First-principles data

- Ba2EuBiO6 (P-1): r²SCAN shifted to the HSE06 gap refractive index n at 19° from [100] (λ = 589 nm) 1.98, refractive index n at 50° from [010] (λ = 589 nm) 2.00, index of refraction at 589 nm for light polarized 25° from the c-axis 2.00